Simulation summary

At the DFT (PBEsol) level, In5N2AsSb2 in R3m, #160 shows a lowest Γ-point phonon frequency excluding acoustic modes (imaginary reported as negative) of 19.71 1/cm.
According to r2SCAN meta-GGA, GaAlB2N4 in Pm, #6 ((010) biaxial strain, ε = -1.5%) has an average volume per atom of 8.0 Å³/atom.
At the HSE06 hybrid DFT level, TaNbAsSb in Imm2, #44 shows an average volume per atom of 19.1 Å³/atom.
In experiments on unstrained ZnTiO3 (R-3), the band gap is 3.1 eV. At the DFT-LDA level, ilmenite-type ZnTiO3 ((0001) biaxial strain, ε = +1.2%) shows a calculated band gap of 3.02 eV.
At the HSE06 hybrid DFT level, SrPt2Zn3 in P6/mmm, #191 shows a calculated band gap of 0.00 eV.
According to DFT (PBEsol), Ca2MgSe3 in Immm, #71 (remark: doubtful) has an electron effective mass of 0.39 mₑ.
At the AM05 level, Cu2ZnTiS2Se2 in Fmm2, #42 shows a calculated smallest valence-to-conduction band gap at the same k-point of 0.577 eV.
According to r²SCAN+rVV10, MgScTi in P4/nmm has an E_form of 0.03 eV per atom.